Calculated properties

crystal  system  method  remark  result
low-density a-InGaZnO4 model with ρ = 5.53 g·cm⁻³  O atom (of a hydroxyl; neighbours Ga at 2.03 Å (which has 5 O), In at 2.08 Å (4 O); H at 0.981 Å; 0.98 Å from the defect) at interstitial H (charge +1; as a hydroxyl; nearest metals Ga at 2.4 Å, In at 2.7 Å, Ga at 2.8 Å, Zn at 2.9 Å and In at 3.5 Å)  r2SCAN with a full core hole  such values missed their lab check; a learned potential made the glass  shift of the onset of the O K-edge absorption (relative to the same atom without the defect) 1.76 eV; shift of the centroid of the O K-edge absorption (relative to the same atom without the defect) 0.98 eV
bare Rh(111) surface  ordered monolayer of the phosphonic acid C6H2F5O3P (R-PO(OH)2 → RPO3H* + ½ H2, R = pentafluorophenyl), packing density 4.02 molecules/nm², 2 per supercell  optB88-vdW on rev-vdW-DF2 geometries  this kind of calculation missed its lab check; such changes were mostly too negative; noisy by about 0.05 eV  change in work function on coating -0.34 eV
vapor-phase conversion of BBr3 and GeH4 into BHBr2 and GeH3Br by exchange of ligands  -  transition-state theory with Eckart tunneling on ωB97M-V//ωB97X-D3(BJ)  not checked against measurements  log10 of the reaction probability per collision (100 °C, high-pressure limit) -16.4; log10 of the reaction probability per collision (200 °C, high-pressure limit) -13.7; log10 of the reaction probability per collision (300 °C, high-pressure limit) -12.0; log10 of the reaction probability per collision (400 °C, high-pressure limit) -10.7
gaseous SiCl2(SH)  name: dichloro(sulfanyl)silicon  G0W0@ωB97X-D3(BJ)//ωB97X-D3(BJ)  not checked against measurements  binding energy of occupied level 13 (counted from the highest, with levels of like energy grouped) 23.4 eV; binding energy of occupied level 14 (counted from the highest, with levels of like energy grouped) 25.4 eV; binding energy of occupied level 15 (counted from the highest, with levels of like energy grouped) 26.1 eV